formula, space group, case, functional, atomic volume [Å3/atom]
WPd7, I4/mmm, at 4.5 GPa, PBEsol, 14.3
CaRhIn2, Cmcm, -, PBEsol, 21.7